{"compound": "hydroxylated anatase TiO2(001) (4.7 terminal OH per nm²) with adsorbed NH3", "system": "molecular adsorption, coverage 0.78 nm⁻²", "method": "r2SCAN+rVV10", "remark": "the real surface's reconstruction is left out; at best metastable, as a reacted form is lower in r2SCAN+rVV10", "shortest bond from adsorbate N to surface Ti [Å]": 2.27, "largest change in N-H bond length on adsorption [Å]": 0.003}